Within HSE06 on r²SCAN geometries, a Ga atom (bonded to 5 O at 1.87 to 1.99 Å) in indium gallium oxide (amorphous, 1 In per 5 Ga) (defect-free quenched configuration #6) (remark: such values missed their lab check; a learned potential made the glass) is found to have a ⁷¹Ga quadrupole coupling constant (C_Q) of -11.8 MHz.